Calculated properties

compound & symmetry & method & remark & result \\
\hline
2H-BaMnO$_{3}$ & P6$_{3}$/mmc, #194 & GGA-PBE & doubtful: it includes the strain energy of another functional's geometry & ΔE relative to P63mc 0.11 meV per atom \\
Co$_{6}$PtPd & P4/mmm, #123 & GGA-PBEsol & - & atomic volume 11.6 Å3/atom \\
HCrSe$_{2}$ & Cmcm, #63 & PET-OMat-S (machine-learned potential) & - & G$_{H}$ 21.47 GPa; Young's modulus (Voigt–Reuss–Hill average) 56.85 GPa; Poisson's ratio ν$_{H}$ in the Hill approximation 0.324; v$_{L}$ (polycrystal) 4.223 km s⁻¹; polycrystalline transverse sound velocity 2.156 km s⁻¹; Debye characteristic temperature from elastic data 269.7 K \\
V6AlSiC4 & P-6m2 & GGA-PBE & - & E$_{form}$ -0.57 eV/atom \\